First-principles data

2H-AlN, v_{N}-Mg_{Al} complex, charge +1, spin 1/2, about Cs symmetry, nucleus: Al with 4 N at 1.87 to 1.92 Å, 2.98 Å from the atom with the most spin, mean of 2 alike by HSE06 (remark: the isotropic part lacks core polarization) -> ²⁷Al principal hyperfine constant A_ii (smallest in magnitude) 6.23 MHz, intermediate-magnitude principal component of A(²⁷Al) 6.30 MHz, aluminum-27 A-tensor principal value with the largest magnitude 7.93 MHz